Ir2Ni4GaSi in P-4m2, Sn substituting for Si, 1 in 4
functional: PBEsol+DMFT
largest paramagnetic-state d-shell local moment at long times: 0.289 μB
highest instantaneous on-site magnetic moment of the d electrons: 1.059 μB